* CaLa2Pd in Pnma: r2SCAN meta-GGA magnitude of the La quadrupole coupling constant 22.4 MHz, position of the highest-frequency peak in the lanthanum NQR spectrum 4.29 MHz, electric field gradient V<sub>zz</sub> at Pd 10.6 ×10²¹ V/m², electric field gradient asymmetry η at the palladium nucleus 0.56, magnitude of the Pd quadrupole coupling constant 170 MHz, position of the highest-frequency peak in the palladium NQR spectrum 48.2 MHz
* TiPdGe in Pnma: r2SCAN meta-GGA magnitude of the Pd quadrupole coupling constant 6.55 MHz, position of the highest-frequency peak in the palladium NQR spectrum 1.92 MHz, electric field gradient V<sub>zz</sub> at Ge 3.34 ×10²¹ V/m², electric field gradient asymmetry η at the germanium nucleus 0.54, magnitude of the Ge quadrupole coupling constant 15.8 MHz, position of the highest-frequency peak in the germanium NQR spectrum 2.57 MHz
* BaCuSb2 in Cmcm: r2SCAN+rVV10 magnitude of the Cu quadrupole coupling constant 5.47 MHz, position of the highest-frequency peak in the copper NQR spectrum 2.83 MHz
* SnHgTeO<sub>6</sub> in P-31c: r2SCAN meta-GGA magnitude of the O quadrupole coupling constant 6.81 MHz, position of the highest-frequency peak in the oxygen NQR spectrum 1.86 MHz
* GaS<sub>2</sub>H in Pna2<sub>1</sub>: r2SCAN meta-GGA magnitude of the H quadrupole coupling constant 0.131 MHz, position of the highest-frequency peak in the hydrogen NQR spectrum 0.100 MHz
* AlLa<sub>2</sub>Ge<sub>2</sub> in C2/c: r2SCAN meta-GGA magnitude of the Al quadrupole coupling constant 3.98 MHz, position of the highest-frequency peak in the aluminum NQR spectrum 1.06 MHz, electric field gradient V<sub>zz</sub> at Ge 13.9 ×10²¹ V/m², electric field gradient asymmetry η at the germanium nucleus 0.82, magnitude of the Ge quadrupole coupling constant 65.8 MHz, position of the highest-frequency peak in the germanium NQR spectrum 10.3 MHz
* RbCuFeP<sub>2</sub>O<sub>8</sub> in P2<sub>1</sub>/c: r2SCAN+U magnitude of the Cu quadrupole coupling constant 93.6 MHz, position of the highest-frequency peak in the copper NQR spectrum 50.0 MHz, electric field gradient V<sub>zz</sub> at Fe 3.19 ×10²¹ V/m², electric field gradient asymmetry η at the iron nucleus 0.44
* CuPd<sub>4</sub>Mg in C2/m: r2SCAN meta-GGA magnitude of the Cu quadrupole coupling constant 5.28 MHz, position of the highest-frequency peak in the copper NQR spectrum 2.68 MHz
* CuZrAs<sub>2</sub> in I4/mmm: r2SCAN meta-GGA magnitude of the Cu quadrupole coupling constant 2.24 MHz, position of the highest-frequency peak in the copper NQR spectrum 1.12 MHz
* GdCsO<sub>2</sub> in R-3m: r2SCAN meta-GGA magnitude of the Gd quadrupole coupling constant 647 MHz, position of the highest-frequency peak in the gadolinium NQR spectrum 324 MHz, electric field gradient V<sub>zz</sub> at O 0.189 ×10²¹ V/m², electric field gradient asymmetry η at the oxygen nucleus 0.06, magnitude of the O quadrupole coupling constant 0.117 MHz, position of the highest-frequency peak in the oxygen NQR spectrum 0.035 MHz
* NaV<sub>3</sub>S<sub>2</sub>O<sub>14</sub>H<sub>6</sub> in R-3m: r2SCAN+U magnitude of the V quadrupole coupling constant 7.12 MHz, position of the highest-frequency peak in the vanadium NQR spectrum 1.47 MHz, electric field gradient V<sub>zz</sub> at H 3.70 ×10²¹ V/m², electric field gradient asymmetry η at the hydrogen nucleus 0.06, magnitude of the H quadrupole coupling constant 0.255 MHz, position of the highest-frequency peak in the hydrogen NQR spectrum 0.195 MHz
* NiMn<sub>2</sub>Zr<sub>3</sub> in P4/mmm: r2SCAN meta-GGA magnitude of the Ni quadrupole coupling constant 8.88 MHz, position of the highest-frequency peak in the nickel NQR spectrum 4.44 MHz
* SrLiP<sub>3</sub>O<sub>9</sub> in P-1: r2SCAN meta-GGA magnitude of the Sr quadrupole coupling constant 55.9 MHz, position of the highest-frequency peak in the strontium NQR spectrum 9.27 MHz
* SnCrKTe<sub>3</sub> in P2<sub>1</sub>/m: r2SCAN+rVV10 magnitude of the Cr quadrupole coupling constant 2.23 MHz, position of the highest-frequency peak in the chromium NQR spectrum 1.12 MHz, electric field gradient V<sub>zz</sub> at Sn -12.3 ×10²¹ V/m², electric field gradient asymmetry η at the tin nucleus 0.11
* Pt<sub>9</sub>Mn<sub>2</sub>Hf in P4/mmm: r2SCAN meta-GGA magnitude of the Mn quadrupole coupling constant 0.344 MHz, position of the highest-frequency peak in the manganese NQR spectrum 0.103 MHz
* NbMnMg<sub>2</sub>O<sub>6</sub> in P1: r2SCAN+U magnitude of the Nb quadrupole coupling constant 71.1 MHz, position of the highest-frequency peak in the niobium NQR spectrum 11.8 MHz
* RhCaBa<sub>3</sub>O<sub>6</sub> in R-3c: r2SCAN meta-GGA magnitude of the Ca quadrupole coupling constant 5.95 MHz, position of the highest-frequency peak in the calcium NQR spectrum 1.28 MHz, electric field gradient V<sub>zz</sub> at Rh -17.3 ×10²¹ V/m², electric field gradient asymmetry η at the rhodium nucleus 0.09, electric field gradient V<sub>zz</sub> at O 9.58 ×10²¹ V/m², electric field gradient asymmetry η at the oxygen nucleus 0.07
* Hf2Zr8MnSb5 in I422: r2SCAN meta-GGA magnitude of the Zr quadrupole coupling constant 19.4 MHz, position of the highest-frequency peak in the zirconium NQR spectrum 5.64 MHz, electric field gradient V<sub>zz</sub> at Mn 4.60 ×10²¹ V/m², electric field gradient asymmetry η at the manganese nucleus 0.00, magnitude of the Mn quadrupole coupling constant 36.7 MHz, position of the highest-frequency peak in the manganese NQR spectrum 11.0 MHz
* ordered LaAg<sub>2</sub>Ga<sub>0.5</sub>Al<sub>1.5</sub> in P-4m2: r2SCAN meta-GGA magnitude of the Ga quadrupole coupling constant 15.6 MHz, position of the highest-frequency peak in the gallium NQR spectrum 7.82 MHz
* C<sub>14</sub>H<sub>10</sub>O<sub>2</sub>N<sub>2</sub>Cl<sub>2</sub> in P-1: r2SCAN+rVV10 magnitude of the N quadrupole coupling constant 4.54 MHz, position of the highest-frequency peak in the nitrogen NQR spectrum 4.47 MHz, electric field gradient V<sub>zz</sub> at Cl 35.7 ×10²¹ V/m², electric field gradient asymmetry η at the chlorine nucleus 0.15, magnitude of the Cl quadrupole coupling constant 70.6 MHz, position of the highest-frequency peak in the chlorine NQR spectrum 35.4 MHz
* BaMgPt2In in I-4m2: r2SCAN meta-GGA magnitude of the Mg quadrupole coupling constant 2.39 MHz, position of the highest-frequency peak in the magnesium NQR spectrum 0.717 MHz, electric field gradient V<sub>zz</sub> at In 1.09 ×10²¹ V/m², electric field gradient asymmetry η at the indium nucleus 0.00, magnitude of the In quadrupole coupling constant 20.4 MHz, position of the highest-frequency peak in the indium NQR spectrum 3.40 MHz
* Gd<sub>2</sub>Ge<sub>2</sub>O<sub>7</sub> in P4<sub>1</sub>2<sub>1</sub>2: r2SCAN meta-GGA magnitude of the Ge quadrupole coupling constant 37.9 MHz, position of the highest-frequency peak in the germanium NQR spectrum 6.14 MHz
* TaZrHf<sub>2</sub>N<sub>4</sub> in P2/m: r2SCAN meta-GGA magnitude of the Ta quadrupole coupling constant 153 MHz, position of the highest-frequency peak in the tantalum NQR spectrum 29.5 MHz
* TiPtZn in Cmcm: r2SCAN meta-GGA magnitude of the Zn quadrupole coupling constant 22.9 MHz, position of the highest-frequency peak in the zinc NQR spectrum 6.85 MHz